Calculated properties

## monoclinic HfO2, Si(Hf)-F(i)
r2SCAN results
remark: some electrons of Si_Hf–F_i(-3) may be the host's own; Si_Hf–F_i can rearrange into a lower defect
metastable (-2/-3) triple acceptor level above the valence band: 4.40 eV

## 4H-SiC, Ga(Si)-H(i)
r2SCAN results
metastable (-1/-2) double acceptor level above the valence band: 1.25 eV

## m-ZrO2, Al(Zr)-C(O)
HSE06 results
metastable (+4/+3) transition level above the valence band: 1.27 eV
metastable (+4/+3) transition level below the conduction band: 3.94 eV
metastable (+1/0) donor level above the valence band: 3.98 eV
metastable (+1/0) donor level below the conduction band: 1.23 eV
metastable (0/-1) acceptor level above the valence band: 3.69 eV
metastable (0/-1) acceptor level below the conduction band: 1.52 eV

## ZrSiO4 (No. 141), Al(Si)-P(Si)
HSE06 results
metastable (0/-1) acceptor level above the valence band: 6.14 eV
metastable (0/-1) acceptor level below the conduction band: 0.31 eV
metastable (-1/-2) double acceptor level above the valence band: 5.50 eV
metastable (-1/-2) double acceptor level below the conduction band: 0.95 eV